| Formula | Case | Theory | Remark | Result |
|---|---|---|---|---|
| SiO2/4H-SiC(11-20) structure after nitridation | O atom (bonded to 2 Si at 1.64 Å with an angle of 122°; 6.2 Å from the defect's centre; 3.8 Å into the amorphous SiO2 from the interface) at interstitial H (charge +1; 0.1 Å into the amorphous SiO2 from the interface) in a stack | r2SCAN ΔSCF on HSE06 geometries | atoms' shifts narrowly missed their lab check; one small model of the interface | O 1s BE shift vs. the same atom without the defect 0.35 eV |
| Ga-Zn-O in the amorphous phase (Ga:Zn at. ratio 1:1) | O atom (neighbours Ga at 1.80 Å (which has 4 O), Zn at 1.95 Å (4 O), Zn at 1.98 Å (4 O); 3.4 Å from the defect) at an O vacancy (charge 0; the missing O was bonded to 2 Ga and 1 Zn; nearest metals Ga at 1.5 Å, Ga at 1.7 Å, Zn at 2.5 Å, Ga at 3.5 Å and Ga at 3.8 Å) | HSE06 ΔSCF on r2SCAN geometries | not checked against measurements; a learned potential made the glass | O 1s chemical shift in binding energy, referenced to the average of all O sites in the defect-free film -0.04 eV |
| SiO2(101) (α-cristobalite, single SiOH: 4.9 nm⁻²) | O atom (in C6H15O6Si; bonded to 2 O) of the adsorbed product of the step O-Si(OEt)3* + O3 → O-Si(OEt)2(OCHMe-OOOH)* (earlier: Si(OEt)4 binds at O-H and loses OEt as EtOH), coverage = 0.61/nm2 | PBEsol ΔSCF on r2SCAN+rVV10 geometries | not checked against measurements; the product may have lower forms; less sure, as electrons probably drifted into a level that the hole pulls down | O 1s binding energy shift referenced to O bonded to 2 O in the free O3 molecule -6.27 eV |
| amorphous SiO2 film on a monolayer of MoS2 | O atom (bonded to 2 Si at 1.62 to 1.65 Å with an angle of 119°; 2.7 Å from the defect's centre; 6.0 Å into the amorphous SiO2 from the other interface) at an O vacancy (charge 0; 7.6 Å into the amorphous SiO2 from the interface) in a stack | r2SCAN ΔSCF on HSE06+D3(BJ) geometries | atoms' shifts narrowly missed their lab check; one small model of the interface | O 1s core-level shift with respect to the mean binding energy in the interior of a-SiO2 without the defect -0.27 eV |